Calculated properties

crystal	space group	theory	optical absorption per unit volume of a small spherical particle in water between 400 and 700 nm [μm²/μm³]	optical absorption per unit volume of a small spherical particle in water between 700 and 1350 nm [μm²/μm³]
Sc3RhIn2AlGe2	Amm2	DFT (r2SCAN)	10	3.9
ScMg2Pd3	Cmmm	DFT (r2SCAN)	27	4.5
Ba4Ir3O10	Cmce	DFT (r2SCAN)	4.5	13
MgRuGa	Pmmm	DFT (r2SCAN)	29	8.4
VMnAl	I4mm	DFT (r2SCAN)	11	4.6
Y2TaNbGe2	P-4m2	DFT (r2SCAN)	12	5.1
Ca2AuBi	P4/mmm	r2SCAN+rVV10	31	2.8
PaRuIn	C2/m	DFT (r2SCAN)	13	4.7
Sn6TeSe2S3	C2/m	r2SCAN+rVV10	10	2.3
Sr4YZn5	P4/mmm	DFT (r2SCAN)	31	7.4
Sr2Au3In4Sn	P-4m2	DFT (r2SCAN)	19	5.7
TaVMn2	Pmma	DFT (r2SCAN)	8.9	4.4
Mo2RhIr5	Amm2	DFT (r2SCAN)	5.9	3.2
WMo3Te2S6	P-6m2	r2SCAN+rVV10	5.5	1.2
Hf3TiFe4	P4/mmm	DFT (r2SCAN)	8.8	4.3
La4OsRhCl2	P2/m	r2SCAN+rVV10	11	7.2
CrMnSb2	P-3m1	DFT (r2SCAN)	16	7.4
HfNbMo4	F-43m	DFT (r2SCAN)	7.7	2.5
Pd3Sb	Pmmn	DFT (r2SCAN)	21	6.0
ScMnCu4Ga2	P4/mmm	DFT (r2SCAN)	17	5.3
Nb6NiGa2	P-62m	DFT (r2SCAN)	12	3.7
Mg13Ir3	R-3c	DFT (r2SCAN)	19	6.8
Sr2CaAuN	P4/mmm	r2SCAN+rVV10	21	25
YAu2Sb	R3m	DFT (r2SCAN)	14	4.1